DFT results

Crystal; Symmetry; Functional; Remark; Average electron effective mass [m₀]
Pb2ZnSn3S6; C2/m; HSEsol; -; 0.16
Na2TiO3; Imm2; mBJ; doubtful; 6.55
Cs4PdPtH4; Cmmm; r2SCAN meta-GGA; -; 0.41
Ag2CdSiS4; Pmn21; mTASK; -; 0.28
Ba2Ca2ZnCdS6; Amm2; r2SCAN meta-GGA; -; 0.49
Cs3KSe2; P-4m2; DFT (PBEsol); -; 0.33
RbMgInCl6; P312; DFT (PBEsol); -; 0.73
RbCs2OCl; P4/mbm; LDA (VWN); -; 0.35
AgCu2AsS4; I-42m; PBEsol+U; -; 0.12
Al6GaP4As3; R3m; r2SCAN+D3(BJ)-ATM; -; 0.34
CdZn3S2Se2; Amm2; DFT-LDA; -; 0.11
BiSbTe2Br2; Pm; optB88-vdW; -; 0.22